crystal; symmetry; case; functional; result
V2N3; P-3m1; -; a learned potential, which relaxed it where DFT didn't; "volume, as a learned potential alone relaxes it 8.90 Å³ per atom; formation energy, as a learned potential alone relaxes it -0.325 eV per atom; energy above rivals, as a learned potential alone relaxes it 642 meV per atom"
PbO4H4; #4; ISPIN = 1; r²SCAN+rVV10; volume 9.1 Å³ per atom
BiK2As; #19; -; HSE06 hybrid DFT; computed band gap 1.01 eV
Co3Cr2Ge2; #160; -; r2SCAN meta-GGA; formation energy -0.01 eV per atom